First-principles data

r²SCAN+rVV10 run on ScBrCl4 (C2/c) finished: ρ = 2.58 g/cm^3, E_coh = 3.50 eV atom⁻¹